First-principles data

[LAK + Boltzmann transport with a constant mean free path] A15 Mo3Pt in Pm-3n, r2SCAN structure (remark: not checked against measurements; the lattice has imaginary phonons at 295 K in one or more functionals): orbital MR (B ⊥ I, Bλ = 100 T nm, three-axis average) = 4.2 %, orbital MR (B ⊥ I, Bλ = 1000 T nm, three-axis average) = 69 %, longitudinal orbital magnetoresistance Δρ/ρ at Bℓ = 100 T nm, averaged over three axes = 1.6 %, longitudinal orbital magnetoresistance Δρ/ρ at Bℓ = 1000 T nm, averaged over three axes = 21 %
[rev-vdW-DF2] bare Cu(100) substrate, ordered monolayer of the carboxylic acid C12H24O2 (R-COOH → RCOO* + ½ H2, R = undecyl), 5.26 molecules per nm², 2 per cell (remark: this kind of calculation missed its lab check): monolayer height, measured from the uncoated surface's highest atom to the molecules' highest atom with H omitted = 15.1 angstrom
[RPBE on r²SCAN geometries] ruthenium in P6₃/mmc, Ta_Ru at the (0001) I1 stacking fault (remark: not checked against measurements): segregation energy at the site closest to the fault plane (negative = bound) = -0.182 eV
[HSE06] wurtzite aluminum nitride, interstitial H atom paired with an interstitial H atom, in its lowest form at each charge (remark: the pair may not be bound; not checked against measurements): (2-/0) transition level above the valence band = 4.21 eV, pressure coefficient of the (0/-2) transition level relative to the valence band maximum = 11 meV/GPa, d[E_C − ε(0/-2)]/dP = 32 meV/GPa
[CCSD(T)-corrected RPA+rSE//r²SCAN+rVV10] CF₂ adsorbate on the (101) surface of α-cristobalite SiO₂ with a single silanol coverage of 4.9 per nm², coverage 0.61 per nm², intact (remark: not checked against measurements; at best metastable, as a reacted form is lower in r2SCAN+rVV10): E_ad (negative values indicate attraction to the surface) = -0.32 eV
[RPBE//rev-vdW-DF2] SiH₂CH₃* → SiHCH₃* + H* on the Si-terminated C54-TiSi₂(111) surface: E_a from the adsorbed reactant = 0.35 eV
[ωB97M-V/SMD//B3LYP-D4] second transition state in the aqueous cleavage of the Si-Cl bond of SiH2(SiH3)-Cl (a cluster model of silicon after a halogen's etch) by water, 3 further explicit waters, in pure water, associative path; at this point: Si-Cl breaks and 2 H transfers: WBI of the Si–Cl bond to the leaving group = 0.29, net atomic charge of the silicon centre from intrinsic atomic orbitals = 0.74 e, IAO charge q(Cl) of the leaving atom = -0.69 e
[rev-vdW-DF2] reaction 3 IrCp(CO)2(g) + 10 SiH2I2(g) → Ir3Si5(s) + 3 CpH(g) + 5 SiI4(g) + 6 CO(g) + 17/2 H2(g) (remark: this method missed its lab check, putting depositions too far uphill): ΔE_el for the reaction = -2.27 eV, Gibbs free energy of reaction at 200 °C and 1 bar partial pressure of each gas = -7.32 eV, Gibbs free energy of reaction at 300 °C and 1 bar partial pressure of each gas = -8.29 eV, Gibbs free energy of reaction at 400 °C and 1 bar partial pressure of each gas = -9.25 eV
[r²SCAN+rVV10] the 180° domain wall on (11-20) in wurtzite Al0.917In0.083N, the armchair inversion boundary, one random arrangement of 240 sites: l_av(Al), domain interior = 1.896 angstrom, l_av(In), domain interior = 2.105 angstrom, mean bond distance around Al atoms at the domain wall = 1.888 angstrom, mean bond distance around In atoms at the domain wall = 2.102 angstrom
[HSE06] rhombohedral antimony telluride, interstitial P atom, with the pure elements as reservoirs (remark: an unsure finite-size correction; a lower state may be missing; not checked against measurements): formation energy ΔE_f with the Fermi level at the center of the bandgap = 1.67 eV, q minimizing the formation energy E_f(q) at E_F = E_g/2 above the VBM = -1 e, charge-state -1 formation energy (E_F at the VB maximum) = 1.89 eV
[ωB97M(2)//PBE0-D3(BJ)] gas-phase reaction CaCp2 + H2O → CaCp(OH) + CpH (remark: not checked against measurements): heat of reaction at 298 K (ΔH, negative if exothermic) = 65.4 kJ/mol
[ωB97M-V//ωB97X-D3(BJ)] e + VOBr₂ → Br + VOBr+ + 2e (dissociative ionization, gas phase) (remark: not checked against measurements): thermochemical onset at 0 K = 11.97 eV
[r²SCAN+rVV10] amorphous InGaZnO4 with 6.9 OH per nm², band of the Ga-O stretch of OH bonded to Ga (the higher in wavenumber of 2 such; one mode per cell), 1.2 nm² cell (remark: one small patch, and a learned potential made the glass): mean bond distance of the stretching bonds = 1.789 angstrom, bond-parallel Cartesian force constant k_∥ between the two bonded atoms = 19.8 eV/Å²
[PBEsol] Hf₀.₅Zr₀.₅O₂ (polar orthorhombic Pca2₁) doped with Be on 9.38% of the cation sublattice and charge-balanced by vacancies on 4.69% of O sites, stress-free, one quasi-random Zr15Hf14Be3O61 cell, single domain, axis 1 the long one and 3 along the polarization as counted from fluorite (remark: not checked against measurements): elastic stiffness C44 = 68 GPa, elastic stiffness C55 = 72 GPa, elastic stiffness C66 = 88 GPa
[RPBE-D3//r²SCAN+rVV10] adsorbed AlCl₃ on Si(111):Cl with every surface Si site bearing one Cl, coverage 0.87 per nm², intact (remark: not checked against measurements; counts from the monomer, though the vapour can be largely dimers): E_ad (negative values indicate attraction to the surface) = -0.30 eV
[r²SCAN+rVV10] Hf(NMe2)4 adsorbed on hydroxylated anatase TiO2(001), with 4.7 terminal OH per nm², coverage 0.78 per nm², intact (remark: the real surface's reconstruction is left out; at best metastable, as a reacted form is lower in r2SCAN+rVV10): min. d(Hf–O), adsorbate Hf to surface O = 2.22 angstrom, min. d(N–Ti), adsorbate N to surface Ti = 2.04 angstrom, largest change in hafnium-nitrogen bond length on adsorption = 0.323 angstrom, largest change in carbon-nitrogen bond length on adsorption = 0.031 angstrom, largest change in carbon-hydrogen bond length on adsorption = -0.013 angstrom